| compound | space group | system | theory | remark | result |
|---|---|---|---|---|---|
| adlayer of IrCp on Ir(100) | - | 1.86 nm² cell | rev-vdW-DF2 | - | φ (coverage 3.8 nm⁻²) 3.76 eV; mean Bader charge per adsorbate at 3.8 per nm² 0.04 e; φ (coverage 4.3 nm⁻²) 3.68 eV; mean Bader charge per adsorbate at 4.3 per nm² 0.01 e; φ (coverage 4.8 nm⁻²) 3.98 eV; mean Bader charge per adsorbate at 4.8 per nm² -0.01 e |
| rhodium (111) surface, bare before adsorption, with 8.0 × 10¹⁴ S atoms/cm² adsorbed | - | 0.75 nm² cell | r²SCAN+rVV10 | r2SCAN+rVV10's magnetism here may be an artefact; this method missed its lab check on level shifts | work function Φ 5.02 eV; work function change upon surface modification -0.22 eV |
| Pt2Si | I4/mmm | self-supporting film (orientation (001), thickness 0.7 nm), 5 atomic layers, both faces Si-terminated | r²SCAN | this method missed its lab check on elements' work functions | work function 5.07 eV |
| PdSi | Pnma | freestanding [010]-oriented nanowire, 0.47 nm in diameter,, 4 atoms per repeat, as Pd2Si2 | r²SCAN | this method missed its lab check on elements' work functions; counted from a Fermi level inside its gap | work function 4.62 eV |
| CoSi | P2_13 | freestanding [111]-oriented nanowire, 1.32 nm in diameter,, 98 atoms per repeat, as Co49Si49 | PBEsol on rescaled r²SCAN geometries | this method missed its lab check on elements' work functions | work function 4.72 eV |
| TiN | Fm-3m | self-supporting film (orientation (100), thickness 1.06 nm), 5 atomic layers, with 5.6 Cl atoms/nm² adsorbed in an ordered layer on the top face | r²SCAN | this method missed its lab check on elements' work functions | (Φ_top + Φ_bottom)/2 4.23 eV |
| niobium (110) surface, bare before adsorption, with 9.8 × 10¹⁴ Br atoms/cm² adsorbed | - | 0.92 nm² cell | r²SCAN+rVV10 | this method missed its lab check on level shifts | work function Φ 4.04 eV; work function change upon surface modification -0.66 eV |
| Ni | Fm-3m | self-supporting film (orientation (100), thickness 0.52 nm), 3 atomic layers | GGA-PBEsol | this method missed its lab check on elements' work functions | work function 5.01 eV |